First-principles data

crystal, symmetry, case, functional, remark, ΔE_f [eV]
Cd6HgSe7, R3m, "neutral Hg-on-Cd antisite (site 3 of 6), 42-atom cell, from the pure elements", r²SCAN+SOC, doubtful: it includes the strain energy of another functional's geometry, 0.99